DFT results

1. BaCa2MgSi2O8 in P-3, Ga substituting for Si, 1 in 6: r2SCAN+rVV10 calculated largest energy gap near the Fermi level 5.620 eV, calculated electronic gap between occupied and empty levels 0.000 eV
2. orthorhombic Ti2RuNiGe2 in Pmn2_1, #31, Si substitutional on Ge (Si_Ge) (next to 1 Ni, 3 Ru and 5 Ti), 1 out of 8: r2SCAN density of states within about 0.4 eV of the Fermi energy 0.630 states/eV per atom
3. monoclinic LiBa2AlS4 in P2_1/m, #11, (001) facet, 15.6 Å thin film: optB88-vdW (remark: doubtful: it includes the strain energy of another functional's geometry) surface energy 0.71 J/m2
4. GeO in Imm2: LDA (remark: doubtful: it includes the strain energy of another functional's geometry) formation enthalpy -1.31 eV atom⁻¹; vs experimental value: GeO (phase not stated): formation enthalpy -262 kJ/mol, or -1.36 eV/atom (298 K)
5. tetragonal Mg2AgAlSe4 in I-42m, #121: PBEsol G_VRH 16.21 GPa, VRH Young's modulus 44.21 GPa, elastic tensor component C11 68.29 GPa, elastic tensor component C12 48.36 GPa, elastic tensor component C13 47.10 GPa
6. tetragonal ruthenium dioxide in P4_2/mnm, #136, (110) facet, 6.3 Å thin film: HSE06 (remark: doubtful: it includes the strain energy of another functional's geometry) surface energy 1.55 J/m2
7. triclinic PbSn5SeS5 in P1, #1: r2SCAN (remark: doubtful: it relaxed to a cell whose proportions differ from the given one's by over 8%) harmonic mean of the directional hole effective masses 0.435 m₀, mixing enthalpy with respect to C2/m PbSn5Se6 and C2/m PbSn5S6 -8.137 meV per atom
8. orthorhombic Sr4MoVO8 in Cmmm, #65: r2SCAN-L density of states within about 0.4 eV of the Fermi energy 0.253 states/eV per atom, spin polarization ratio near the Fermi energy 75.39 %, maximum atom-resolved spin moment 1.299 Bohr magnetons
9. tetragonal Zr2ZnIn in I4/mmm, #139, (100) facet, 10.8 Å thin film: r2SCAN+SOC density of states within about 0.2 eV of the Fermi energy 0.956 states/eV per atom
10. In2TeSe in P-3m1, sheet, 1 layer: HSE12s (remark: doubtful) E_vac − E_VBM 5.88 eV
11. triclinic InGa3Al3Sb7 in P1, #1, neutral Sb vacancy (V_Sb) (site 5 of 7), 28 atoms per supercell: LDA (remark: doubtful) net magnetic moment of the simulation cell (spin only) 0.346 Bohr magnetons, maximum atom-resolved spin moment 0.027 Bohr magnetons
12. tetragonal LaAu4Ga3 in P4/mmm, #123, Pb substitutional on Ga (Pb_Ga) (5-fold site), 1 out of 12: SG4 density of states within about 0.4 eV of the Fermi energy 0.436 states/eV per atom
13. rhombohedral ScSiSe3 in R-3, #148: r2SCAN+D3(BJ) harmonic mean of the directional hole effective masses 2.196 m₀
14. tetragonal ZrPd2Si2 in I4/mmm, #139: r2SCAN a-axis lattice constant 3.931 Å, unit-cell edge length c 10.22 Å
15. monoclinic In6GaTe4Se3 in Cm, #8: LAK density of states within about 0.4 eV of the Fermi energy 0.354 states/eV per atom
16. rhombohedral Mn3Ge2 in R-3m, #166: PBEsol formation enthalpy -0.14 eV atom⁻¹